Calculated properties

We ran HSE06 on a neutral As interstitial in Ga2Al2PAs3 (space group Fmm2) (40-atom cell, from the pure elements) (remark: doubtful: it includes the strain energy of another functional's geometry) and found that its ΔE$_{f}$ is 4.01 eV.
When a neutral sulfur monovacancy (4-fold site) in KAlS$_{2}$ (space group C2) (pure-element reservoirs, 32-atom supercell) is calculated with PBEsol, the ΔE$_{f}$ is 3.42 eV.
When a neutral molybdenum antisite on the zirconium site (site 2 of 2) in ZrMoN$_{2}$ (space group R$\bar{3}$) (pure-element reservoirs, 48-atom supercell) is calculated with PET-OMat-S (machine-learned potential), the ΔE$_{f}$ is 1.64 eV.
When a neutral yttrium antisite on the silver site in SrY$_{2}$Ag$_{2}$Al$_{7}$ (space group C2/m) (pure-element reservoirs, 36-atom supercell) is calculated with SevenNet-l3i5 (machine-learned potential), the ΔE$_{f}$ is 0.77 eV.
When a neutral lead monovacancy (next to 2 S and 4 Se) in Pb$_{3}$SnS$_{2}$Se$_{2}$ (space group Cmmm) (pure-element reservoirs, 32-atom supercell) is calculated with PBEsol, the ΔE$_{f}$ is 1.38 eV.
We ran HSE06 on a neutral Ge vacancy (site 5 of 5) in Ge13Si (space group R3) (42-atom cell, Si-rich) (remark: doubtful: it includes the strain energy of another functional's geometry) and found that its ΔE$_{f}$ is 3.60 eV.
When a neutral native sulfur interstitial in Ni$_{6}$AgS$_{8}$ (space group R$\bar{3}$) (pure-element reservoirs, 30-atom supercell) is calculated with MACE-MPA-0 (machine-learned potential), the ΔE$_{f}$ is 1.30 eV.
When a neutral germanium monovacancy (site 2 of 2) in ordered Hf$_{0.5}$Ti$_{0.5}$GeO$_{4}$ (space group P2) (pure-element reservoirs, 24-atom supercell) is calculated with MACE-MPA-0 (machine-learned potential), the ΔE$_{f}$ is 9.90 eV.
We ran r2SCAN+SOC on a neutral interstitial hydrogen atom in LaRh$_{2}$P$_{2}$ (space group P3$_{2}$21) (pure-element reservoirs, 30-atom supercell) (remark: doubtful: it includes the strain energy of another functional's geometry) and found that its ΔE$_{f}$ is 0.58 eV.
When a neutral F interstitial in RbNiBr3 (space group P63/mmc) (30-atom cell, from the pure elements) is calculated with r2SCAN+rVV10 (remark: not the ground state), the ΔE$_{f}$ is -0.40 eV.
When a neutral chlorine monovacancy in Fr$_{2}$NiCl$_{6}$ (space group Fm$\bar{3}$m) (pure-element reservoirs, 36-atom supercell) is calculated with rMS-RPBEl (remark: doubtful: it includes the strain energy of another functional's geometry), the ΔE$_{f}$ is -0.11 eV.
We ran PET-OMAD-S (machine-learned potential) on a neutral silver antisite on the lanthanum site (17-fold site) in La$_{3}$Ag$_{5}$Zn$_{6}$ (space group C2/m) (pure-element reservoirs, 28-atom supercell) and found that its ΔE$_{f}$ is 1.93 eV.
We ran PET-OMat-S (machine-learned potential) on a neutral Au vacancy (next to 8 Au and 4 Cu) in Au5Ag2Cu (space group C2/m) (32-atom cell, from the pure elements) and found that its ΔE$_{f}$ is 0.59 eV.
We ran LAK on a neutral arsenic monovacancy (site 3 of 3) in GaAl$_{5}$PAs$_{5}$ (space group R3) (pure-element reservoirs, 24-atom supercell) (remark: doubtful: it includes the strain energy of another functional's geometry) and found that its ΔE$_{f}$ is 4.47 eV.
We ran r2SCAN on a neutral oxygen monovacancy (next to 2 Cr and 1 Mn) in MnCr$_{2}$TeO$_{8}$ (space group Cmmm) (pure-element reservoirs, 24-atom supercell) (remark: not the ground state; doubtful: it includes the strain energy of another functional's geometry) and found that its ΔE$_{f}$ is 4.06 eV.
When a neutral oxygen monovacancy in KRuTeO$_{6}$ (space group P312) (pure-element reservoirs, 27-atom supercell) is calculated with r2SCAN (remark: not the ground state), the ΔE$_{f}$ is 2.31 eV.
When a neutral silver antisite on the magnesium site in Mg$_{2}$Sc$_{2}$Ag$_{3}$Zn (space group P$\bar{4}$m2) (pure-element reservoirs, 32-atom supercell) is calculated with PBEsol, the ΔE$_{f}$ is 0.42 eV.
When a neutral Se vacancy (next to 3 In and 1 Mg) in MgIn5Se8 (space group I-4m2) (28-atom cell, from the pure elements) is calculated with PBEsol, the ΔE$_{f}$ is 2.55 eV.
We ran PBEsol on a neutral ruthenium monovacancy in Sc$_{3}$Ru$_{2}$IrAl$_{3}$ (space group P$\bar{6}$2m) (pure-element reservoirs, 27-atom supercell) and found that its ΔE$_{f}$ is 1.07 eV.
When a neutral Sb-on-Zn antisite in Ca3Au2Zn2Sb4 (space group P-3m1) (44-atom cell, from the pure elements) is calculated with r2SCAN-L (remark: doubtful: it includes the strain energy of another functional's geometry), the ΔE$_{f}$ is 1.54 eV.
When a neutral platinum monovacancy (next to 6 In, 4 Pd and 2 Pt) in PtPdIn (space group C2/m) (pure-element reservoirs, 36-atom supercell) is calculated with PBEsol, the ΔE$_{f}$ is 1.31 eV.
When a neutral gallium antisite on the arsenic site in Ga$_{2}$NAs (space group R3m) (pure-element reservoirs, 28-atom supercell) is calculated with r2SCAN, the ΔE$_{f}$ is 1.30 eV.
We ran PBEsol on a neutral Si interstitial in HfCoSi (space group P4/nmm) (24-atom cell, from the pure elements) and found that its ΔE$_{f}$ is 2.84 eV.
When a neutral hafnium monovacancy (next to 4 C and 2 N) in Hf$_{5}$C$_{4}$N (space group C2/m) (pure-element reservoirs, 30-atom supercell) is calculated with BEEF-vdW (remark: doubtful: it includes the strain energy of another functional's geometry), the ΔE$_{f}$ is 7.23 eV.
When a neutral Sc vacancy (16-fold site) in Sc3Ni7B2 (space group C2/m) (36-atom cell, from the pure elements) is calculated with r2SCAN, the ΔE$_{f}$ is 1.86 eV.
When a neutral platinum antisite on the germanium site (4-fold site) in La$_{2}$Pt$_{4}$AlGe$_{3}$ (space group P$\bar{4}$m2) (pure-element reservoirs, 30-atom supercell) is calculated with HSE06 (remark: doubtful: it includes the strain energy of another functional's geometry), the ΔE$_{f}$ is 0.92 eV.
We ran LDA on a neutral silver monovacancy in La$_{2}$AgSi (space group P2$_{1}$/m) (pure-element reservoirs, 32-atom supercell) (remark: doubtful: it includes the strain energy of another functional's geometry) and found that its ΔE$_{f}$ is 1.11 eV.
When a neutral N interstitial in Ag5Cu4 (space group P-3m1) (36-atom cell, Cu-rich) is calculated with TM (remark: doubtful: it includes the strain energy of another functional's geometry), the ΔE$_{f}$ is 0.86 eV.
We ran LAK on a neutral boron monovacancy (next to 1 As and 3 P) in B$_{3}$P$_{2}$As (space group P3m1) (pure-element reservoirs, 24-atom supercell) (remark: doubtful: it includes the strain energy of another functional's geometry) and found that its ΔE$_{f}$ is 3.95 eV.
When a neutral tin monovacancy in ZrSnS$_{3}$Se (space group Imm2) (pure-element reservoirs, 24-atom supercell) is calculated with HSE06 (remark: doubtful: it includes the strain energy of another functional's geometry), the ΔE$_{f}$ is 3.09 eV.
We ran HSE06 on a neutral aluminum antisite on the rhodium site in MgIrRhAl (space group F$\bar{4}$3m) (pure-element reservoirs, 32-atom supercell) (remark: doubtful: it includes the strain energy of another functional's geometry) and found that its ΔE$_{f}$ is 1.16 eV.
When a neutral magnesium monovacancy (6-fold site) in ordered MgGa$_{0.5}$Al$_{1.5}$O$_{4}$ (space group R3m) (pure-element reservoirs, 56-atom supercell) is calculated with N12 (remark: doubtful: it includes the strain energy of another functional's geometry), the ΔE$_{f}$ is 8.67 eV.